DFT results

## Re4 on θ-TaN(0001) terminated by a full NH layer in place of the next N, lowest flat-lying form
PBEsol results
remark: a lower flat form between the capping groups may have been missed; an idealized termination
shortest Re-Re internuclear distance in the cluster: 2.23 Å
shortest adsorbate–H(surface) distance: 2.48 Å
Bader charge transfer from the cluster to the support (positive when the cluster loses electrons): -0.06 e
sum of the Hirshfeld spin moments of the cluster atoms: 0.0 μ_B
E_adh (vs. isolated cluster at its as-adsorbed geometry, positive if bound): 0.77 eV